Computed values

## amorphous InGaZnO4 with 6.9 OH/nm², band of the antisymmetric C-H stretch of CH3 bonded to N (the lower in wavenumber of 2 such; 2 modes per cell) at the reacting site before the step O-H* + O-SiMe2(NMe2)* → (O)2SiMe2* + HNMe2 (earlier: SiMe2(NMe2)2 binds at O-H and loses NMe2 as HNMe2), lateral cell size 1.2 nm²
rev-vdW-DF2 results
remark: one small patch, and a learned potential made the glass
mean length of the stretching bonds: 1.106 Å

## amorphous SiO2 with 4.1 OH/nm², band of the O-H stretch of hydrogen-bonded OH bonded to Si (one mode per cell) at the reacting site after the step O-H* + SiMe3Cl → O-SiMe2Cl* + CH4, lateral cell size 1.5 nm²
r2SCAN+rVV10 results
remark: not checked against measurements; one small patch, and a learned potential made the glass; the product may have lower forms
infrared intensity (per cell, field normal to the surface): 12 km/mol

## In-Ga-Zn oxide (amorphous, 2:1:3 metal atomic ratio), O atom (bonded to 2 In and 2 Zn at 1.96 to 2.31 Å), defect-free quenched configuration #7
HSE06 on r2SCAN geometries results
remark: such values missed their lab check; a learned potential made the glass
quadrupole coupling C_Q of ¹⁷O: 1.43 MHz

## alpha-Al2O3 [R-3c], F_O–Hf_Al pair, charge +1, spin 1/2, about C1 symmetry, nucleus: Al with 6 O at 1.81 to 1.99 Å, 3.55 Å from the atom with the most spin
r2SCAN on HSE06 geometries results
quadrupole coupling eQVzz/h of ²⁷Al: -4.46 MHz
net spin on the atom (in its Voronoi cell): 0.005 electrons

## initially bare Si-Co-Si-trilayer-terminated CoSi2(111) after adsorption of 0.9 N per nm², lateral cell area of 1.10 nm²
r2SCAN+rVV10 results
remark: a rebuilt layer, which a real surface needn't reach; r2SCAN+rVV10's magnetism here may be an artefact
mean Bader charge before the modification (surface Si bonded to 1 N of the added atoms): 0.46 e
mean Bader charge after the modification (surface Si bonded to 1 N of the added atoms): 0.95 e
mean length of the intact back bonds to Co before the modification (surface Si bonded to 1 N of the added atoms): 2.281 Å
mean length of the intact back bonds to Co after the modification (surface Si bonded to 1 N of the added atoms): 2.265 Å

## clean monoclinic HfO2(001) slab, Zn atom (bonded to 2 C, and to 2 O of the surface) of intact adsorbed ZnEt2, surface coverage 0.95 nm⁻²
r2SCAN+rVV10 results
remark: the surface is metastable, as it has a lower form
shortest bond length Zn-C: 2.00 Å
longest bond length Zn-C: 2.14 Å
shortest bond length Zn-O (to the surface): 2.04 Å
longest bond length Zn-O (to the surface): 2.05 Å
height above the adsorbate-free surface's top heavy atom: 0.9 Å

## tetragonal HfO2:Y,V (P42/nmc, 6.25% Y and 6.25% V relative to all cations), zero stress, one Hf28Y2V2O64 special quasirandom structure (SQS)
r2SCAN+rVV10 results
remark: this method missed its lab check; the tetragonal cell is distorted, and is tetragonal only on average; linear only in small fields
mean static permittivity (at fixed strain): 39.6
lowest principal static permittivity (at fixed strain): 21.1
middle principal static permittivity (at fixed strain): 42.6
highest principal static permittivity (at fixed strain): 55.1

## amorphous InZnO_x (In/Zn = 1/2), In atom (bonded to 6 O; 2.56 Å from the defect) at interstitial H (charge -1; as a hydroxyl; nearest metals Zn at 2.3 Å, Zn at 2.5 Å, In at 2.6 Å, In at 2.6 Å and In at 2.8 Å)
r2SCAN meta-GGA results
remark: such values missed their lab check, which had only other elements; a learned potential made the glass; it may ionize in a larger cell; metals trap two of the electrons, and in HSE06 such forms are almost never as stable as charge +1; includes a lasting rearrangement of the glass
quadrupole coupling C_Q of ¹¹⁵In: 65 MHz
field-gradient asymmetry η: 0.89

## (10-10) surface of AlN, otherwise clean, reaction B(C2H5)3(g) + NH2* → NH(B(C2H5)2)* + C2H6(g) (exchange with a surface group; the two bonds swap partners) at a surface Al atom, H on an adjacent N atom, 1.23 nm² surface cell
rev-vdW-DF2//r2SCAN+rVV10 results
remark: not checked against measurements
adsorption energy before reaction (negative if bound): -1.76 eV
reaction energy (from the separated reactants to the separated products): -1.74 eV
reaction energy (from the separated reactants to the adsorbed products, before desorption): -2.18 eV
desorption energy of the gaseous product: 0.44 eV

## In-Ga-Zn oxide (amorphous, 3:2:1 metal atomic ratio), H atom (of a hydroxyl; nearest O at 0.972 and 2.48 Å; its O has Ga at 2.04 Å (which has 5 O), In at 2.22 Å (6 O), In at 2.41 Å (6 O)) at interstitial H (charge +1; as a hydroxyl; nearest metals Ga at 2.5 Å, In at 2.6 Å, In at 2.8 Å, In at 3.1 Å and In at 3.3 Å)
r2SCAN meta-GGA results
remark: such values missed their lab check, which had only other elements; a learned potential made the glass
quadrupole coupling C_Q of ²H: 0.280 MHz
field-gradient asymmetry η: 0.04

## β-Si3N4(0001) with 6.0 NH2 and 6.0 NH per nm² after 6.0 NH2 per nm² were exchanged for Cl, one impact of a neutral 25 eV Ar atom, perpendicular incidence, target point 0.1 Å from the highest Si, line 1.00 Å from Cl lying 1.7 Å above the top and 0.10 Å from Si lying 0.1 Å below the top, substrate at 0 K
r2SCAN molecular dynamics results
remark: not checked against measurements; one trajectory, not a mean
kinetic energy of the reflected Ar: 2.32 eV
share of its energy that the reflected Ar keeps: 9.3 %
exit angle of the reflected Ar (from the normal): 28 degrees
scattering angle of the reflected Ar (from its incident direction): 152 degrees

## amorphous InGaO_x (In/Ga = 1/5), O atom (bonded to 1 In and 2 Ga; to 2 In and 2 Ga without the defect; 3.80 Å from the defect) at an O vacancy (charge +2; the missing O was bonded to 1 In and 2 Ga; nearest metals Ga at 2.1 Å, Ga at 2.4 Å, In at 2.5 Å, Ga at 3.6 Å and Ga at 3.6 Å)
HSE06 on r2SCAN geometries results
remark: such values missed their lab check; a learned potential made the glass; includes a lasting rearrangement of the glass; the sign means little, as η is near 1
quadrupole coupling C_Q of ¹⁷O: -4.02 MHz

## zirconium-doped cubic SrTiO3 (space group Pm-3m), 3.7% Ti-site substitution, 6.2×10²⁰ cm⁻³, periodic neutral impurities, r2SCAN lattice of the undoped host, spin-orbit coupling neglected
r2SCAN meta-GGA results
remark: not checked against measurements; forms that distort the whole host were lower
calculated gap between the doped cell's filled and empty bands (at the sampled k-points): 2.314 eV

## C adlayer on the Al-terminated Ni2Al3(10-11) surface, simulation cell of 1.21 nm² in the surface plane
RPBE//rev-vdW-DF2 results
remark: not checked against measurements; lies above a mixture of thinner and denser layers in rev-vdW-DF2
mean formation energy per adsorbate (5.0 per nm², against CH4(g) and H2(g)): 2.00 eV

## WOF4(a) → WOF3(a) + F(a) on Si-terminated t-WSi2(112) predosed to a coverage of 18.5 W atoms/nm², simulation cell of 1.24 nm² in the surface plane
harmonic transition-state theory on optB88-vdW//rev-vdW-DF2 results
remark: the same calculation in rev-vdW-DF2 missed its lab check on clean surfaces' barriers; an adsorbed state may be short-lived; it may split as it lands; the layer is metastable; only an estimate, as no saddle converged; may be too fast, as any rise to the separated fragments isn't counted
log10 of the forward rate constant in s⁻¹ (200 °C): 12.5
log10 of the forward rate constant in s⁻¹ (300 °C): 12.5
log10 of the forward rate constant in s⁻¹ (400 °C): 12.5

## monoclinic ZrO2 [P2_1/c], Cl_O–Mg_Zr pair, -1 charge state, on the oxygen site with 3 zirconium neighbors between 2.05 and 2.16 Å
r2SCAN meta-GGA results
Bader charge of O (one atom 3.4 Å from the defect's centre): -1.36 e
Bader charge of Zr (one atom 3.5 Å from the defect's centre): 2.59 e
Bader charge of O (one atom 3.5 Å from the defect's centre): -1.30 e
Bader charge of O (one atom 3.7 Å from the defect's centre): -1.36 e
Bader charge of O (mean over 2 atoms 3.9 Å from the defect's centre): -1.31 e
Bader charge of Zr (one atom 4.0 Å from the defect's centre): 2.64 e

## ZrSiO4 [I4_1/amd], Y_Zr–V_O pair, charge -1, atom: Si with 3 O at 1.67 to 1.69 Å, 1.4 Å from the defect
PBEsol ΔSCF on r2SCAN geometries results
remark: such values missed their lab check; the frozen core may make Si's shifts 10 to 20% too large
core-level Si 2p binding-energy shift (relative to the perfect crystal): -1.31 eV

## thermal ALD of iridium on the Ir(100) surface by sequential exposure to dicarbonyl(cyclopentadienyl)iridium(I) and NH3, doses: 10 Pa for 2 s then 100 Pa for 10 s, with 5 s purges
a mean-field microkinetic model on optB88-vdW//rev-vdW-DF2 (worse than guessing on published processes) results
remark: this model missed its lab check; the precursor already loosens a ligand as it lands; the model has no sink for the precursor's carbon, so any that stays limits growth; no growth of Ir, with solid C favoured; that may be false, as this functional puts deposition too far uphill
net Ir growth per cycle (100 °C): 0.00 atoms/nm²
net Ir growth per cycle (200 °C): 0.015 atoms/nm²
net Ir growth per cycle (300 °C): 0.050 atoms/nm²

## ordered Ga0.25Al0.75P [P-43m], point defect Pt_Al, chemically ordered alloy, growth conditions giving the lowest formation energy, Δμ(Pt) = -1.29 eV, Δμ(Al) = -0.95 eV with respect to elemental Pt and Al
r2SCAN with HSE06 band edges results
remark: the defect may not keep this charge in a larger cell; an unsure finite-size correction; not checked against measurements
formation energy with Fermi level at valence band top (charge +3): 2.38 eV

## F-covered Si(111) at 11.7 F atoms/nm², starting from the clean (2×2) reconstruction with adatoms and rest atoms, lateral cell area of 1.53 nm²
r2SCAN+rVV10 results
remark: a rebuilt layer, which a real surface needn't reach; this method missed its lab check on level shifts
shift of the vacuum level from the unmodified surface (against the potential deep in the slab): 1.59 eV

## gas-phase protolysis Cu(acac)2 + HN(CH3)2 → Cu(N(CH3)2)(acac) + Hacac, Hacac: acetylacetone (enol), acac: acetylacetonate
r2SCAN-D4//ωB97X-D3(BJ) results
remark: the same calculation in ωB97M-V missed its lab check on transition metals' reaction enthalpies
reaction enthalpy at 298 K: 75.3 kJ/mol

## near-interface V_O at Si(001)/SiO2, interface model 2, 1.4 Å into the Si from interface 1, total charge 0, reaction: Si-Si + H2S → Si-SH + H-Si
RPBE results
remark: one path at one site in one model; may include a change elsewhere in the stack; not checked against measurements
energy of the initial state relative to the neutral site alone and H2S in the gas: 1.69 eV
energy of the transition state relative to the neutral site alone and H2S in the gas: 2.73 eV
energy of the final state relative to the neutral site alone and H2S in the gas: 1.19 eV

## Hf diffusion along the Σ5 (310)[001] symmetric tilt grain boundary in fcc Cu
RPBE results
remark: the same calculation in r2SCAN missed its lab check
segregation energy from its most stable site in bulk Cu (negative if bound): -1.25 eV

## ScAl [Pm-3m], antimony diffusion by exchange with a vacancy, substitutional on the Al site, paired with V_Al
RPBE on r2SCAN geometries results
remark: not checked against measurements; the whole cell distorts, so it may depend on the cell's size; an upper bound; activation energies built on it missed their lab check
migration barrier (in all three dimensions): 2.38 eV
top of the highest hop in which the guest moves (above the lowest guest-vacancy pair): 1.85 eV

## In-Ga-Zn oxide (amorphous, 1:2:1 metal atomic ratio), O atom (bonded to 1 In and 2 Ga; to 1 In, 2 Ga and 1 Zn without the defect; 2.00 Å from the defect) at an O vacancy (charge 0; the missing O was bonded to 2 Ga and 2 Zn; nearest metals Ga at 1.3 Å, Zn at 1.8 Å, Zn at 2.0 Å, Ga at 2.4 Å and Ga at 3.2 Å)
HSE06 on r2SCAN geometries results
remark: such values missed their lab check; a learned potential made the glass; includes a lasting rearrangement of the glass
quadrupole coupling C_Q of ¹⁷O: 5.59 MHz

## an adlayer of NH on Al/Cu-terminated η2-CuAl(001) (axes b < c < a), 1.23 nm² cell
RPBE//rev-vdW-DF2 results
remark: not checked against measurements; the surface itself rearranges; lies above a mixture of thinner and denser layers in rev-vdW-DF2
mean formation energy per adsorbate (2.4 per nm², against NH3(g) and H2(g)): -0.02 eV
mean formation energy per adsorbate (4.1 per nm², against NH3(g) and H2(g)): -0.14 eV
mean formation energy per adsorbate (6.5 per nm², against NH3(g) and H2(g)): -0.23 eV

## uncoated RuAl(110) substrate, ordered monolayer of the phosphonic acid C11H23O3P (R-PO(OH)2 → RPO3H* + ½ H2, R = undec-10-enyl), coverage 3.19 molecules nm⁻², 2 per surface cell
rev-vdW-DF2 results
remark: r2SCAN+rVV10's magnetism here may be an artefact
number of gauche bonds in the tails: 0 per cell
mean number of bonds to the surface: 2 per molecule
mean bond length from the molecule's O to the surface's Al: 1.88 Å
mean bond length from the molecule's O to the surface's Ru: 2.23 Å

## Si3H8 adsorbate on the Si-terminated (011) surface of PtSi (axis setting b < a < c) precovered with 5.1 F atoms per nm², simulation cell of 1.58 nm² in the surface plane
rev-vdW-DF2 results
remark: this method missed its lab check on clean surfaces; it may split as it lands
adsorption energy (negative if bound): -0.52 eV
change in adsorption energy from the clean surface (positive if weaker): -0.03 eV

## In-Ga-Zn oxide (amorphous, 2:3:1 metal atomic ratio), O atom (bonded to 3 Ga; 3.06 Å from the defect) at an O vacancy (charge 0; the missing O was bonded to 2 In and 2 Ga; nearest metals Ga at 1.6 Å, In at 2.0 Å, In at 2.2 Å, Ga at 2.2 Å and Zn at 3.5 Å)
r2SCAN meta-GGA results
remark: such values missed their lab check; a learned potential made the glass
quadrupole coupling C_Q of ¹⁷O: 6.20 MHz
field-gradient asymmetry η: 0.08

## hexagonal La2O3, point defect Zr_i, at the energy minimum of the migration path
HSE06 hybrid DFT results
remark: a rival form or path lies close; not checked against measurements
relaxation volume (charge +2, Fermi level at the valence band top): 13.4 Å³
relaxation volume (charge +2, Fermi level at the conduction band bottom): 15.0 Å³

## polar orthorhombic (Pca21) HfO2 with Ba on 6.25% of the cation sites and compensating vacancies on 3.12% of the O sites, clamped to the polar phase's (001) plane at -2% biaxial strain, in its own lowest orientation, one quasi-random Hf30Ba2O62 cell
r2SCAN+rVV10 results
mean Bader charge of Ba: 1.53 e
mean Bader charge of Hf: 2.72 e
mean Bader charge of O: -1.36 e

## amorphous GaZnO_x (Ga/Zn = 1/2), O atom (neighbours Ga at 1.83 Å (which has 4 O), Ga at 1.95 Å (5 O), Zn at 2.14 Å (4 O), Zn at 2.37 Å (5 O); 2.97 Å from the defect) at an O vacancy (charge +2; the missing O was bonded to 2 Ga and 1 Zn; nearest metals Zn at 2.8 Å, Ga at 2.9 Å, Ga at 3.0 Å, Zn at 3.0 Å and Ga at 3.3 Å), 1 eV broadening, energies calibrated against the measured ZnO peak
r2SCAN with half a core hole results
remark: not checked against measurements; a learned potential made the glass; includes a lasting rearrangement of the glass
peak cross-section of the O K-edge absorption (1st of 3 peaks): 1.34 Mb
peak cross-section of the O K-edge absorption (2nd of 3 peaks): 0.57 Mb
peak cross-section of the O K-edge absorption (3rd of 3 peaks): 0.60 Mb